## Ni3Pd2RuFe2 [Pmm2]
LDA results
density of states within about 0.2 eV of the Fermi level: 1.228 states/eV per atom
spin polarisation near the Fermi level: -4.92 %
largest spin moment on one atom: 3.022 μB

## ordered NiAs0.5Sb0.5 [P-6m2], under 4 GPa
PBEsol+SOC results
volume: 15.0 Å³/atom